Simulation summary

r2SCAN run on H interstitial in the interfacial region of amorphous SiO2 on the (-201) surface of β-Ga2O3, 1.5 Å into the amorphous SiO2 from interface 2, bonded to 1 O at charge +1, bonded to 1 Ga at charge -1 (remark: one site in one model; the same calculation in HSE06 missed its lab check) finished: transition level above valence band of β-Ga2O3 (+1/-1) = 2.76 eV
HISS run on an O vacancy with added H near the interface of amorphous Al2O3 on β-Ga2O3(-201), 3.3 Å into the β-Ga2O3 from interface 1 (remark: one site in one model; the passivant doesn't stay bonded at the defect; the same calculation in HSE06 missed its lab check) finished: transition level above valence band of β-Ga2O3 (+3/+1) = 2.75 eV